Calculated properties

Compound, Space group, Theory, Remark, Result
Mg2Cd2Se3S, P1, rev-vdW-DF2, doubtful: it includes the strain energy of another functional's geometry, heat of formation -0.92 eV/atom
Sn4F4I3Br, Cm, r2SCAN+rVV10, -, volumetric mass density 5.429 g/cm^3; average nearest-neighbor distance ⟨dNN⟩ 2.437 angstrom; cell length a 8.755 angstrom; cell parameter along the b axis 8.373 angstrom; c 9.504 angstrom; β (conventional cell) 117.4 deg
AuCuHgSiS4, I-4, HISS+SOC, -, calculated E_gap 1.71 eV
MoW3, Immm, optB88-vdW, -, lowest zone-centre optic mode frequency (negative when imaginary) 121.8 cm⁻¹